DFT results

crystal  symmetry  system  functional  Δz of surface Mn (positive away from the slab center) [Å]
LaMnSi$_{2}$ (lanthanum manganese silicide)  Cmcm, No. 63  (150) surface, Mn termination above Si  DFT (r2SCAN)  -0.23